| Formula | Space group | System | Theory | Remark | DOS within ~0.4 eV of EF [states/eV per atom] |
|---|---|---|---|---|---|
| La2Rh3AuGa4 | P-4m2, No. 115 | Au_La (q = 0), 30 atoms per supercell | DFT-PBEsol | - | 0.596 |
| Ba2Pd6SiP | R-3m, No. 166 | - | r2SCAN-L | - | 0.365 |
| AgCu2Ga2 | P4/mbm | - | HISS | - | 0.152 |
| YPdAl5 | P4/mmm, No. 123 | - | mBEEF | - | 0.294 |
| Hf5ZrVN7 | R3m, No. 160 | - | DFT-r2SCAN | not the ground state; doubtful | 0.400 |
| rock-salt TiC | Fm-3m | - | DFT-r2SCAN | - | 0.126 |
| Sc4AsSe3 | I4/mmm, No. 139 | - | LAK | - | 0.492 |
| BaIn4Sb2 | C2/m, No. 12 | Sb_i (q = 0), 28 atoms per supercell | DFT (LDA) | - | 0.363 |